Simulation summary

formula  space group  system  functional  remark  result
ordered Li2PdSn0.5Ge0.5  R3m, #160  -  r2SCAN+rVV10  -  volume 14.6 Å³ per atom
Pr3SbSe3  C2  -  DFT-HSE06  4f levels left out  computed least direct gap 0.86 eV; computed band gap with spin-orbit coupling 0.74 eV
Ti8NiIn3B12  P-3  -  DFT-r2SCAN  -  magnetic moment 0.00 μB per atom
NiIr3  P63/mmc, #194  (20-21)-oriented surface  DFT-r2SCAN  -  work function 5.33 eV
Ba4Lu2ScHO7I2  I4mm, #107  -  DD-r2SCANH with spin-orbit coupling  -  computed band gap 5.41 eV
TaV4C5  I4/m, #87  -  DFT-r2SCAN  -  formation energy -0.53 eV per atom
Sc3GeSi4  Amm2, #38  -  DFT-r2SCAN  -  bulk modulus 95 GPa
Ca4Sc7HfZr4AsS23  P1, #1  -  r2SCAN+rVV10  -  formation energy -2.08 eV per atom